- CdCoF5 (space group Immm): DFT-HSE06 maximum local spin moment 3.338 Bohr magnetons